Calculated properties

PET-OMAD-S (machine-learned potential) predicts that SnTiN2 in Ima2 has a bulk modulus of 96 GPa.
revPBE predicts that NiSi₂ in Fm3̄m has a bulk modulus of 145 GPa.